DFT results

The (10-14) face of CaAl2Sb2 (calcium aluminum antimonide) in R-3m was studied in r2SCAN+rVV10, where its E_surf equals 0.58 J/m².

Within r2SCAN, the (100) face of Sn4O7 (tin oxide) in P42/m is found to have an E_surf of 0.69 J/m².

Within r2SCAN, the (11-23) face of Ta-Ru-Zn-Sn compound Ta2Ru4ZnSn in R-3m is found to have an E_surf of 2.78 J/m².

Within r2SCAN+rVV10, the (01-18) face of ordered W0.25Mo0.75Te2 in R3m (remark: may be polar) is found to have an E_surf of 0.55 J/m².

The (10-11) face of ordered CdSe0.8S0.2 in P3m1 was studied in r2SCAN+rVV10 (remark: perhaps lowered by a distortion), where its E_surf equals 0.52 J/m².

The (01-13) surface of Cs2GeH3 in P3m1 was studied in r2SCAN, where its E_surf equals 0.09 J/m².

The (0001) surface of NaCu3S2 in R-3m was studied in r2SCAN+rVV10, where its E_surf equals 0.36 J/m².

The (110) surface of BeSiS3 in C2221 was studied in r2SCAN+rVV10, where its E_surf equals 0.44 J/m².

Within r2SCAN+rVV10, the (0001) face of NaMgN (sodium magnesium nitride) in R3m (remark: may be polar) is found to have an E_surf of 0.57 J/m².

Within r2SCAN+rVV10, the (11-20) face of BiAsTe2S in R3m is found to have an E_surf of 0.42 J/m².

Within r2SCAN, the (211) face of GaZr2TaO8 (gallium zirconium tantalum oxide) in P-1 is found to have an E_surf of 0.92 J/m².

The (001) face of Ca4YO5 (calcium yttrium oxide) in I4/m was studied in r2SCAN, where its E_surf equals 0.65 J/m².

The (010) face of Ti3AlN (titanium aluminum nitride) in Cmcm was studied in r2SCAN, where its E_surf equals 2.37 J/m².

Within r2SCAN+rVV10, the (100) face of Ru2TiSb (ruthenium titanium antimonide) in I4/mmm is found to have an E_surf of 1.21 J/m².

The (211) face of Mg-Zn-Ga compound Mg2ZnGa in I4/mcm was studied in r2SCAN, where its E_surf equals 0.78 J/m².

The (110) surface of TiNiZn2 in Fm-3m (no spin) was studied in r2SCAN, where its E_surf equals 1.76 J/m².

The (103) face of HgBe3Te4 (mercury beryllium telluride) in I-42m was studied in r2SCAN+rVV10, where its E_surf equals 0.60 J/m².

Within r2SCAN, the (100) face of LiMg4HgSi (lithium magnesium mercury silicide) in P4/mmm is found to have an E_surf of 0.80 J/m².

Within r2SCAN, the (010) face of Sr2PbTiO6 (strontium lead titanium oxide) in P21/c (remark: may be polar) is found to have an E_surf of 1.52 J/m².

Within r2SCAN, the (11-2) face of TbScSe2 (terbium scandium selenide) in C2/m is found to have an E_surf of 0.57 J/m².

Within r2SCAN, the (301) face of ZnAs2 (zinc diarsenide) in Pna21 (remark: may be polar) is found to have an E_surf of 0.60 J/m².

The (031) face of Pt2Mo-type Ni2Mo (nonmagnetic calculation) was studied in r2SCAN, where its E_surf equals 2.75 J/m².

Within r2SCAN+rVV10, the (001) face of Ba-Pt-Bi compound Ba4PtBi2 in I-42d is found to have an E_surf of 0.60 J/m².

The (001) face of YSbO4 in P-1 was studied in r2SCAN, where its E_surf equals 1.17 J/m².